formula & symmetry & system & functional & remark & result & experiment \\
\hline
CuTi$_2$W$_2$ & Cm, no. 8 & neutral v$_{Cu}$ defect, simulation box of 25 atoms & optB88-vdW & - & density of states within about 0.4 eV of the Fermi level 0.985 states/eV per atom & - \\
ZrAs$_2$ (zirconium diarsenide) & Pnma, no. 62 & Bi$_{As}$ defect (7-fold site), 1-in-16 replacement & DFT (PBE) & - & lattice constant a 6.916 Å; lattice constant b 3.755 Å; lattice constant c 9.167 Å; mean distance from the doped site to its 7 nearest neighbours 2.996 Å; change in volume per atom 2.369 % & - \\
(110) N$_3$NbTi$_2$ surface & I4/mmm, no. 139 & 4.3 Å slab & DFT (PBEsol) & - & mean distance to the nearest neighbour 2.084 Å; distance between the film's outermost nuclei 2.398 Å; shortest distance between two atoms 2.051 Å & - \\
BiSSbTe$_2$ & R3m, no. 160 & 2D sheet, 3 ML & PBE+D3(BJ) & doubtful & work function 4.01 eV & - \\
Cs$_2$I$_9$RbSn$_3$ & P-3m1, no. 164 & - & PBE+D3 & - & mean electron mass 0.10 m_e & - \\
(100) Mg$_4$PdZn surface & C2/m, no. 12 & 20.1 Å slab & DFT (PBEsol) & doubtful: it includes the strain energy of another functional's geometry & surface energy 0.95 J/m2 & - \\
Cl$_2$GeP$_2$Zn$_2$ & C2, no. 5 & 2D sheet, thickness 1 layer & PBE+D3(BJ) & - & calculated smallest direct gap 1.151 eV & - \\
SmSI-type hafnium nitride chloride & - & O$_{N}$ defect, 1 in every 8, with +1.6% equibiaxial strain parallel to (0001) in the ordered crystal's frame & PBE+rVV10L & - & calculated widest gap near the Fermi level 2.295 eV; calculated gap between filled and empty levels 0.000 eV & undoped HfNCl (β, R-3m): band gap = 3.5 eV (indirect, approximate) \\